DFT results

With r²SCAN + Boltzmann transport with a constant relaxation time, we obtain for TaRhGe (Pnma) (r2SCAN-relaxed structure, b < a < c) (remark: this method missed its lab check on Hall coefficients for a constant mean free path; the mean Hall coefficient's sign depends on the scattering that is assumed) an ordinary Hall coefficient for B ∥ a and ωcτ ≪ 1 at 295 K (RH < 0 for electrons) of -8.25 ×10⁻¹⁰ m³/C, a low-field Hall coefficient R0 for H ∥ b at T = 295 K of -2.63 ×10⁻¹⁰ m³/C, an ordinary weak-field Hall coefficient at 295 K with the field along the c axis (negative for electron-like carriers) of -38.1 ×10⁻¹⁰ m³/C and an orientation-averaged normal Hall coefficient at 295 K (low field, negative for n-type conduction) of -16.3 ×10⁻¹⁰ m³/C.
With LAK + Boltzmann transport with a constant relaxation time, we obtain for Heusler LuNi2Sn (after r2SCAN structural relaxation) (remark: the same calculation in r2SCAN missed its lab check on Hall coefficients for a constant mean free path) a normal Hall coefficient at 295 K (low field, negative for n-type conduction) of 4.16 ×10⁻¹⁰ m³/C.
With PBEsol + Boltzmann transport with a constant relaxation time, we obtain for C15 CaPd2 (Fd-3m) (after r2SCAN structural relaxation) (remark: the same calculation in r2SCAN missed its lab check on Hall coefficients for a constant mean free path) a normal Hall coefficient at 295 K (low field, negative for n-type conduction) of 0.373 ×10⁻¹⁰ m³/C.
With r²SCAN+SOC + Boltzmann transport with a constant mean free path, we obtain for RuB2 (Pmmn) (r2SCAN structure, axes a < c < b) (remark: the same calculation in r2SCAN missed its lab check; a component's sign depends on the scattering that is assumed) an ordinary Hall coefficient for B ∥ a and ωcτ ≪ 1 at 295 K (RH < 0 for electrons) of -2.66 ×10⁻¹⁰ m³/C, a low-field Hall coefficient R0 for H ∥ b at T = 295 K of -0.701 ×10⁻¹⁰ m³/C, an ordinary weak-field Hall coefficient at 295 K with the field along the c axis (negative for electron-like carriers) of 4.23 ×10⁻¹⁰ m³/C and an orientation-averaged normal Hall coefficient at 295 K (low field, negative for n-type conduction) of 0.289 ×10⁻¹⁰ m³/C.